Computed values

gas-phase proton-transfer reaction SnH(CH$_3$)$_3$ + H$_2$ → SnH$_2$(CH$_3$)$_2$ + CH$_4$
functional: PBE0-D3(BJ)//ωB97X-D3(BJ)
Δ$_r$H(298 K): -35.2 kJ mol⁻¹

amorphous mixed oxide of indium, gallium and zinc in the atomic proportions 2:1:3, O atom (bonded to 1 In and 2 Zn; 3.20 Å from the defect) at an O vacancy holding one H (charge -1; as H on metal; the missing O was bonded to 1 Ga and 3 Zn; nearest metals Ga at 1.8 Å, Zn at 1.9 Å, Zn at 2.5 Å, Zn at 2.9 Å and Zn at 3.3 Å)
functional: LAK on r²SCAN geometries
remark: such values missed their lab check; a learned potential made the glass; it may ionize in a larger cell; metals trap two of the electrons, and in HSE06 such forms are almost never as stable as charge +1
NQCC C_Q for ¹⁷O: 5.15 MHz

MgZn$_7$Se$_8$ (F-43m), Cu$_{\mathrm{Mg}}$, an ordered alloy
functional: DD-RSH-CAM
remark: less sure for a partly filled d or f shell; this method missed its lab check
(0/−) level relative to the valence band maximum: 1.90 eV
(0/−) level's depth below the conduction band minimum: 1.30 eV

polar orthorhombic (Pca21) Hf0.5Zr0.5O2 with Ba on 3.12% of the cation sites and compensating vacancies on 1.56% of the O sites, (111) film at -1% biaxial strain, one quasi-random Zr16Hf15BaO63 cell, uniform polarization reversal with oxygen crossing the cation planes, through Pbcm
functional: PBEsol
remark: the same calculation in r2SCAN+rVV10 missed its lab check; real films switch at far lower fields
forward intrinsic coercive field (maximum-slope estimate from the switching path): 18.4 MV/cm
intrinsic coercive field for backward switching, from the steepest slope of the energy path: 17.1 MV/cm

amorphous InGaZnO4 (cooled at 3 K/ps), O atom (neighbours Ga at 1.84 Å (which has 4 O), In at 2.16 Å (4 O), In at 2.19 Å (6 O), In at 2.44 Å (6 O); 2.66 Å from the defect) at an O vacancy (charge +2; the missing O was bonded to 2 In, 1 Ga and 1 Zn; nearest metals Zn at 2.3 Å, Ga at 2.3 Å, In at 2.4 Å, In at 2.4 Å and Zn at 3.7 Å)
functional: LAK on r²SCAN geometries
remark: such values missed their lab check; a learned potential made the glass
NQCC C_Q for ¹⁷O: -3.07 MHz
electric field gradient asymmetry parameter: 0.14

fluorinated monoclinic HfO$_2$(-111) with a surface F density of 18.3 × 10¹⁴ cm⁻², C atom (bonded to 3 H and N; C-N 1.49 Å) of intact adsorbed Ta(NMe2)5, coverage 0.76 per nm²
functional: HSE06 ΔSCF on r²SCAN+rVV10 geometries
remark: not checked against measurements; the surface is metastable, as it has a lower form; a bond of the surface opens
C 1s core-level shift vs. C bonded to 3 H and N in gas-phase Ta(NMe2)5: 1.52 eV

amorphous mixed oxide of indium, gallium and zinc in the atomic proportions 5:1:6, O atom (bonded to 2 In and 1 Zn at 1.90 to 2.17 Å), defect-free, quenched sample 5
functional: r²SCAN with semicore states
remark: such values missed their lab check; a learned potential made the glass
NQCC C_Q for ¹⁷O: 5.79 MHz

ZrO$_2$ in the tetragonal P42/nmc phase with 6.25% yttrium and 3.12% tungsten substitution on the cation sublattice, stress-free, one quasi-random Zr29Y2WO64 cell
functional: r²SCAN
remark: not checked against measurements
calculated band gap E$_g$ (counting any defect levels): 3.39 eV

gaseous Zr(OMe)4(OMe2), name: (dimethyl ether)tetramethoxozirconium
functional: binary-encounter-Bethe (BEB) theory on Hartree-Fock orbitals with an ωB97M-V threshold
remark: not checked against measurements
total electron-impact ionization cross section at 10 eV: 0.161 Å²
total electron-impact ionization cross section at 12 eV: 0.779 Å²
total electron-impact ionization cross section at 15 eV: 2.88 Å²
total electron-impact ionization cross section at 20 eV: 8.27 Å²
total electron-impact ionization cross section at 30 eV: 17.4 Å²
total electron-impact ionization cross section at 50 eV: 25.8 Å²

conversion of SiF$_2$(CH$_3$)(OSiH$_3$) and H$_2$O to SiF$_2$(OH)(CH$_3$) and SiH$_3$(OH) in an aqueous medium, undissociated molecules at 1 mol/L in pure water, no explicit solvent
functional: ωB97M-V/C-PCM//B3LYP-D4
remark: checked against only a few measurements
reaction free energy at 25 °C: 4.7 kJ mol⁻¹

bare Cu2O(111), C atom (bonded to H and 2 C) of intact adsorbed acetylacetone (enol), coverage 0.81 per nm²
functional: r²SCAN ΔSCF on r²SCAN+rVV10 geometries
remark: not checked against measurements; another termination may be more stable; the surface is metastable, as it has a lower form; includes a rearrangement of the slab
initial-state part of the C 1s shift (relative to C bonded to H and 2 C in gaseous Hacac): 1.44 eV

gaseous In(OiPr), name: isopropoxoindium
functional: G0W0@ωB97X-D3(BJ)//ωB97X-D3(BJ)
remark: not checked against measurements
negative of the energy of occupied level 14 relative to vacuum, counted from the highest, degenerate levels grouped: 24.4 eV
negative of the energy of occupied level 15 relative to vacuum, counted from the highest, degenerate levels grouped: 29.2 eV